DFT results

According to PBEsol+DMFT, Co3FeMnNi3 (C2/m) has a highest long-lived on-site d-electron moment in the paramagnetic (PM) phase of 2.919 μB and a largest instantaneous d-shell magnetic moment of 3.243 μB.
At the DFT (PBEsol) level, As2Mg6Mn (P-62m) (+1.5% strain applied along the [0001] axis) shows an E_strained − E_unstrained of 0.792 meV atom⁻¹ and a uniaxial stress σ (positive in tension) of 0.671 GPa.
According to DFT (PBEsol), Co4Ni3Ru (Pmm2) has a volume of 11 A^3/atom.
At the v2-sregTM level, AlSe4V (P2/m) (same cell size and shape as AlTaSe4) shows a net magnetic moment μ of 0.1 μB/atom.
According to DFT (PBEsol), Co7Ni2 (Immm) (under biaxial strain of +1% in the (100) plane) has a unit-cell edge length a of 2.431 Å, a cell parameter along the b axis of 3.506 Å, a unit-cell parameter c of 22.28 Å, a density ρ of 9.268 g/cm³, a ⟨d_NN⟩ of 2.431 Å and a d_min(Co–first shell) of 2.431 Å.
According to optB86b-vdW, C3Cd2Zr5 (R-3m) (remark: doubtful: it includes the strain energy of another functional's geometry) has a formation energy of -0.7 eV atom⁻¹.
At the HSE06+D3 level, As4Te5 (P2_1/m) (under 1.5 GPa) shows a theoretical direct gap E_g,dir of 1.244 eV.
According to DFT (PBEsol), TaTi5 (P-62m) (-1.2% strain applied along the [0001] axis) has a theoretical band-gap energy of 0.0 eV.
According to r2SCAN meta-GGA, Ag2CdGeS3Se (Cm) has an arithmetic mean of the Voigt and Reuss shear moduli of 15.82 GPa, a VRH-averaged elastic modulus E of 43.47 GPa, a Poisson's ratio ν_H in the Hill approximation of 0.374, a polycrystalline P-wave velocity of 3.951 km s⁻¹ and a transverse sound velocity v_t of the polycrystalline aggregate of 1.774 km s⁻¹.
At the MACE-MPA-0 (machine-learned potential) level, CdInNaS4Zn (P1) (80% unlike-species pairs, P1 ordering) shows a formation energy of -0.7 eV atom⁻¹.
According to HSE06 hybrid DFT, Ag5ClSe2 (C2/m) (under biaxial strain of +1.6% in the (001) plane) has a unit-cell edge length a of 7.139 Å, a cell parameter along the b axis of 7.281 Å, a unit-cell parameter c of 7.934 Å, a density ρ of 6.637 g/cm³, a ⟨d_NN⟩ of 2.624 Å and a d_min(Ag–first shell) of 2.525 Å.
According to AM05, BaO4Sr (C2/m) has a formation energy of -2.1 eV atom⁻¹.